Q: What does r2SCAN meta-GGA give for ordered Al0.5Ga0.5B2 in C2/m, No. 12?
A: The ρ_calc is 4.345 g/cm³, the nearest-neighbor distance averaged over all atoms is 1.962 Å, the cell parameter a is 6.061 Å, the unit cell dimension b is 13.46 Å, the cell length c is 6.059 Å and the angle β between the conventional lattice vectors a and c is 120.0 degrees.

Q: What does r2SCAN meta-GGA give for Ag in Pm-3n, No. 223?
A: The ρ_calc is 10.04 g/cm³, the nearest-neighbor distance averaged over all atoms is 2.690 Å, the cell parameter a is 5.226 Å and the mean first-shell distance ⟨R⟩ for the Ag site is 3.011 Å.
Experiment gives Ag (Fm-3m) a density of 10.5 g/cm³ (pure).

Q: What does GGA-PBEsol give for La3MnSb5 in P6_3/mcm, No. 193?
A: The ρ_calc is 7.574 g/cm³, the nearest-neighbor distance averaged over all atoms is 2.971 Å, the cell parameter a is 9.405 Å, the cell length c is 6.185 Å and the mean distance d_avg of the 8 nearest atoms from the Mn site is 2.854 Å.

Q: What does r2SCAN meta-GGA give for ordered Hf0.25Zr0.75P in P3m1, No. 156?
A: The ρ_calc is 6.465 g/cm³, the nearest-neighbor distance averaged over all atoms is 2.609 Å, the cell parameter a is 3.697 Å and the cell length c is 25.01 Å.

Task: estimate the r2SCAN meta-GGA result for BaRu2Sb2 in I4/mmm, No. 139.
Answer: ρ_calc 7.859 g/cm³, nearest-neighbor distance averaged over all atoms 2.791 Å, cell parameter a 4.465 Å, cell length c 12.36 Å and mean distance d_avg of the 4 nearest atoms from the Ru site 2.580 Å

Q: What does r²SCAN+D3(BJ) give for W2ReS6 in P-6m2?
A: The ρ_calc is 7.454 g/cm³, the nearest-neighbor distance averaged over all atoms is 2.398 Å, the cell parameter a is 3.182 Å, the cell length c is 18.96 Å and the mean distance d_avg of the 6 nearest atoms from the Re site is 2.379 Å.

Task: estimate the r2SCAN meta-GGA result for NbHf2SiC4 in P3m1.
Answer: ρ_calc 7.781 g/cm³, nearest-neighbor distance averaged over all atoms 2.032 Å, cell parameter a 3.392 Å, cell length c 11.26 Å and mean distance d_avg of the 4 nearest atoms from the Hf site 2.142 Å

Q: What does r2SCAN meta-GGA give for Mn3IrCu2Al3 in P-62m, No. 189 (under an applied pressure of 12 GPa)?
A: The ρ_calc is 8.045 g/cm³, the nearest-neighbor distance averaged over all atoms is 2.502 Å and the mean distance d_avg of the 15 nearest atoms from the Mn site is 2.832 Å.

Q: What does r2SCAN meta-GGA give for In4Al3NP6 in R3m?
A: The ρ_calc is 4.010 g/cm³, the nearest-neighbor distance averaged over all atoms is 2.364 Å, the cell parameter a is 3.951 Å, the cell length c is 68.02 Å and the mean distance d_avg of the 4 nearest atoms from the P site is 2.446 Å.

Q: What does GGA-PBEsol give for PbCd4Se5 in I-4, No. 82?
A: The ρ_calc is 5.798 g/cm³, the nearest-neighbor distance averaged over all atoms is 2.669 Å, the cell parameter a is 9.816 Å, the cell length c is 6.252 Å and the mean distance d_avg of the 4 nearest atoms from the Pb site is 2.919 Å.

Q: What does r²SCAN+rVV10 give for Zr4NiPd3Sb4 in Fmm2?
A: The ρ_calc is 7.648 g/cm³, the nearest-neighbor distance averaged over all atoms is 2.685 Å, the cell parameter a is 6.292 Å, the unit cell dimension b is 8.489 Å, the cell length c is 20.00 Å and the mean first-shell distance ⟨R⟩ for the Sb site is 2.710 Å.

Task: estimate the r2SCAN meta-GGA result for Cu2C3S3 in P-1 (at 12 GPa).
Answer: ρ_calc 4.499 g/cm³, nearest-neighbor distance averaged over all atoms 1.729 Å, smallest first-neighbour distance of sulfur 1.721 Å, longest center-to-vertex distance in the S coordination polyhedron 1.730 Å and ΔV/V -18.69 %

Task: estimate the r2SCAN meta-GGA result for TaV2CrN4 in R3m.
Answer: ρ_calc 8.514 g/cm³, nearest-neighbor distance averaged over all atoms 2.092 Å, cell parameter a 3.009 Å, cell length c 29.16 Å and mean distance d_avg of the 6 nearest atoms from the V site 2.105 Å

Q: What does GGA-PBEsol give for Mn3Ir2PdNi6 in Pmm2, No. 25?
A: The ρ_calc is 11.81 g/cm³, the nearest-neighbor distance averaged over all atoms is 2.524 Å, the cell parameter a is 3.592 Å, the unit cell dimension b is 3.636 Å, the cell length c is 10.85 Å and the mean distance d_avg of the 12 nearest atoms from the Mn site is 2.556 Å.

Task: estimate the r2SCAN meta-GGA result for Ta3SnO8 in P2.
Answer: ρ_calc 8.530 g/cm³, nearest-neighbor distance averaged over all atoms 1.974 Å, cell parameter a 4.912 Å, unit cell dimension b 5.872 Å, cell length c 5.331 Å and angle β between the conventional lattice vectors a and c 91.49 degrees

Task: estimate the GGA-PBEsol result for HfTaZr in P4/nmm, No. 129.
Answer: ρ_calc 12.34 g/cm³, nearest-neighbor distance averaged over all atoms 2.910 Å, cell parameter a 3.420 Å, cell length c 10.37 Å and minimum Ta–neighbor distance d_min 2.905 Å

Task: estimate the r2SCAN meta-GGA result for MnFe in P6mm.
Answer: ρ_calc 6.800 g/cm³, nearest-neighbor distance averaged over all atoms 2.496 Å, cell parameter a 4.278 Å and cell length c 5.120 Å

Q: What does r2SCAN meta-GGA give for Ni7CoIn4 in P-6m2?
A: The ρ_calc is 9.344 g/cm³, the nearest-neighbor distance averaged over all atoms is 2.513 Å, the cell parameter a is 4.281 Å, the cell length c is 10.40 Å and the mean distance d_avg of the 11 nearest atoms from the Co site is 2.675 Å.

Task: estimate the r2SCAN meta-GGA result for In4BiAs2Sb in P-4m2, No. 115.
Answer: ρ_calc 5.989 g/cm³, nearest-neighbor distance averaged over all atoms 2.731 Å, cell parameter a 4.514 Å, cell length c 12.79 Å and mean distance d_avg of the 4 nearest atoms from the Bi site 2.872 Å

Q: What does r2SCAN meta-GGA give for SnGe2C2 in Imm2, No. 44?
A: The ρ_calc is 5.916 g/cm³, the nearest-neighbor distance averaged over all atoms is 2.121 Å, the cell parameter a is 3.519 Å, the unit cell dimension b is 3.527 Å, the cell length c is 26.05 Å and the mean distance d_avg of the 4 nearest atoms from the C site is 2.017 Å.

Task: estimate the r2SCAN meta-GGA result for Ti2Ta2N3 in I4/mmm.
Answer: ρ_calc 10.51 g/cm³, nearest-neighbor distance averaged over all atoms 2.126 Å, cell parameter a 4.307 Å, cell length c 8.514 Å and mean distance d_avg of the 4 nearest atoms from the Ta site 2.141 Å

Task: estimate the r2SCAN meta-GGA result for AlGa in R-3m.
Answer: ρ_calc 4.851 g/cm³, nearest-neighbor distance averaged over all atoms 2.860 Å, cell parameter a 2.860 Å, cell length c 14.02 Å and minimum Ga–neighbor distance d_min 2.860 Å

Q: What does r2SCAN meta-GGA give for Ti2Mo3 in R-3m, No. 166?
A: The ρ_calc is 8.100 g/cm³, the nearest-neighbor distance averaged over all atoms is 2.675 Å, the cell parameter a is 4.431 Å, the cell length c is 13.88 Å and the mean distance d_avg of the 14 nearest atoms from the Ti site is 2.915 Å.

Q: What does GGA-PBEsol give for CoPtSi in P6_3/mmc, No. 194?
A: The ρ_calc is 12.79 g/cm³, the nearest-neighbor distance averaged over all atoms is 2.408 Å, the cell parameter a is 3.958 Å, the cell length c is 5.402 Å and the mean distance d_avg of the 14 nearest atoms from the Pt site is 2.661 Å.

Q: What does r2SCAN meta-GGA give for CoP2O6 in P-31m, No. 162 (remark: not the ground state)?
A: The ρ_calc is 4.648 g/cm³, the nearest-neighbor distance averaged over all atoms is 1.743 Å, the cell parameter a is 4.480 Å, the cell length c is 4.457 Å and the mean distance d_avg of the 6 nearest atoms from the P site is 1.697 Å.

Task: estimate the GGA-PBEsol result for VNb2Cr2N5 in Imm2, No. 44.
Answer: ρ_calc 7.307 g/cm³, nearest-neighbor distance averaged over all atoms 2.067 Å, cell parameter a 2.993 Å, unit cell dimension b 4.192 Å, cell length c 14.88 Å and mean distance d_avg of the 6 nearest atoms from the V site 2.095 Å

Task: estimate the r2SCAN meta-GGA result for BAl3As2P2 in Pm, No. 6.
Answer: ρ_calc 3.287 g/cm³, nearest-neighbor distance averaged over all atoms 2.225 Å, cell parameter a 5.386 Å, unit cell dimension b 3.744 Å, cell length c 7.606 Å and angle β between the conventional lattice vectors a and c 90.12 degrees

Q: What does r²SCAN+D3(BJ) give for Mg2Ga2Te2Se3 in P-3m1?
A: The ρ_calc is 4.951 g/cm³, the nearest-neighbor distance averaged over all atoms is 2.602 Å, the cell parameter a is 3.986 Å, the cell length c is 16.58 Å and the mean first-shell distance ⟨R⟩ for the Te site is 2.512 Å.

Task: estimate the r2SCAN meta-GGA result for V6C3N in R3, No. 146.
Answer: ρ_calc 5.854 g/cm³, nearest-neighbor distance averaged over all atoms 1.981 Å, cell parameter a 5.031 Å, cell length c 13.81 Å and mean distance d_avg of the 4 nearest atoms from the V site 2.026 Å

Q: What does r²SCAN+rVV10 give for ZrMo3S2Te6 in P3m1?
A: The ρ_calc is 6.828 g/cm³, the nearest-neighbor distance averaged over all atoms is 2.675 Å, the cell parameter a is 3.504 Å, the cell length c is 27.65 Å and the mean distance d_avg of the 6 nearest atoms from the Zr site is 2.869 Å.

Task: estimate the GGA-PBEsol result for PdFe2CoNi in P4mm, No. 99.
Answer: ρ_calc 9.501 g/cm³, nearest-neighbor distance averaged over all atoms 2.462 Å, cell parameter a 2.691 Å, cell length c 16.21 Å and mean distance d_avg of the 12 nearest atoms from the Pd site 2.697 Å

Task: estimate the r2SCAN meta-GGA result for La6Sb3PSe2 in C2/m, No. 12.
Answer: ρ_calc 6.057 g/cm³, nearest-neighbor distance averaged over all atoms 3.109 Å, cell parameter a 19.49 Å, unit cell dimension b 4.476 Å, cell length c 8.954 Å and angle β between the conventional lattice vectors a and c 103.1 degrees